DFT results

crystal & symmetry & case & functional & nearest-neighbor Ge-C distance (charge state 0) [angstrom] & off-center displacement of Ge (charge state 0) [angstrom] \\
\hline
3C-SiC & F$\bar{4}$3m & germanium-for-silicon substitution & DD-RSH-CAM & 1.95 & 0.00 \\